Computed values

PET-OMat-S (machine-learned potential) predicts that Ni incorporated on the Pd sublattice (NiPd) in Ca4PdAg in P4/mcc, #124 (substituted fraction x = 1/4) has a substitution energy E_sub of 1.39 eV.
r2SCAN gives Pt substituting for Au (site 2 of 3) in Sr2Au4InSn3 in C222 (1 in 12) a substitution energy E_sub of -0.52 eV.
PET-OMat-S (machine-learned potential) predicts that Sb substituting for Te (next to 1 Ag, 1 Cu and 2 In) in Ag3CuIn4Te8 in P-4 (1 in 16) has a substitution energy E_sub of 0.91 eV.
LDA gives Ga incorporated on the Sn sublattice (GaSn) (next to 4 Si) in ordered Sn0.375Ge0.375Si0.25 in Pmm2, #25 (substituted fraction x = 1/12) (remark: doubtful: it includes the strain energy of another functional's geometry) a substitution energy E_sub of -0.13 eV.
PBEsol gives Pb incorporated on the Lu sublattice (PbLu) (7-fold site) in Lu3TaO7 in C2221, #20 (substituted fraction x = 1/12) a substitution energy E_sub of 7.26 eV.
PBEsol predicts that Hf incorporated on the Mo sublattice (HfMo) in A15 Mo3Ir (substituted fraction x = 1/24) has a substitution energy E_sub of -0.59 eV.
r2SCAN gives Te substituting for S in RbTlS in P3m1 (1 in 9) a substitution energy E_sub of 0.14 eV.
r2SCAN+rVV10 gives vanadium incorporated on the Sn sublattice in SnPtO4 in P2/m, #10 (substituted fraction x = 1/4) a substitution energy E_sub of -2.29 eV.
PET-OMat-S (machine-learned potential) predicts that Cu incorporated on the Pt sublattice (CuPt) in SrPtAl6 in P4/mmm, #123 (substituted fraction x = 1/4) has a substitution energy E_sub of 2.19 eV.
optB86b-vdW predicts that Hf incorporated on the Sc sublattice (HfSc) in LaScTl2Se4 in P2/m, #10 (substituted fraction x = 1/4) (remark: doubtful: it includes the strain energy of another functional's geometry) has a substitution energy E_sub of 1.55 eV.
HSE06 gives In incorporated on the Sr sublattice (InSr) in BaSr2AlO4F in I4/mcm, #140 (substituted fraction x = 1/8) a substitution energy E_sub of 5.21 eV.
LDA gives Si substituting for P (site 1 of 4) in Al8P5Sb3 in Amm2 (1 in 20) a substitution energy E_sub of 1.87 eV.
PBEsol predicts that Mn incorporated on the Cu sublattice (MnCu) in CoCuSn4 in P4/mmm, #123 (substituted fraction x = 1/4) has a substitution energy E_sub of 0.34 eV.
PBEsol+SOC gives Hf incorporated on the Zr sublattice (HfZr) in ZrIr5P in P4/mmm, #123 (substituted fraction x = 1/4) a substitution energy E_sub of -0.17 eV.
HSE06 gives In incorporated on the Cd sublattice (InCd) (site 2 of 3) in Cd3Zn3SeTe5 in P1, #1 (substituted fraction x = 1/6) (remark: doubtful: it includes the strain energy of another functional's geometry) a substitution energy E_sub of 1.25 eV.
PBEsol gives Sb incorporated on the Te sublattice (SbTe) in BeZn3Te4 in I-42m, #121 (substituted fraction x = 1/16) a substitution energy E_sub of 1.46 eV.